{"compound": "reaction RhCp(CO)2* → Rh(CO)2* + (Cp)* on Rh(111) precovered with 7.6 CO per nm²", "system": "1.57 nm² cell", "method": "rev-vdW-DF2", "remark": "DFT didn't follow the whole path", "dTS(Rh-C), breaking bond [Å]": 2.75, "magnitude of the TS imaginary frequency with the slab atoms held fixed [1/cm]": 171, "net QTAIM charge on the adsorbate in the transition state [e]": 0.02, "ZPE correction to Ea,fwd [eV]": -0.06}